First-principles data

HSE gives SrThN2 (R-3m) an electron Fermi-surface complexity factor calculated with the HSE06 hybrid functional of 3.8, a HSE06 electron effective mass along the lightest direction of 0.40 m_e, a HSE06 electron effective mass along the heaviest direction of 0.45 m_e, an assured HSE06 conduction-band complexity factor of 3.8, an assured HSE06 electron DOS effective mass of 1.05 m_e and a minimum vertical separation between the two lowest conduction bands near the CBM (HSE06, up to 5 eV) of 3.23 eV.